Simulation summary

HSE06 gives LiLuBr2Cl2 (#13) a calculated electronic band gap of 5.2 eV.
DD-r²SCANH with spin-orbit coupling gives CuHgPS4 (#33) a calculated electronic band gap of 2.0 eV.